Simulation summary

G₀W₀@HSE06 (with r2SCAN's spin-orbit coupling added) run on MgHg3Se4 (P-43m), start: HSE06 finished: smallest direct quasiparticle gap from G0W0 on top of HSE06, including SOC = 0.92 eV, minimum direct gap minus fundamental gap (G0W0 on HSE06, with spin-orbit coupling) = 0.00 eV
G₀W₀@HSE06 run on chromatite (CaCrO₄), start: HSE06 finished: smallest direct quasiparticle gap from G0W0 on top of HSE06, including SOC = 5.22 eV, minimum direct gap minus fundamental gap (G0W0 on HSE06, with spin-orbit coupling) = 0.00 eV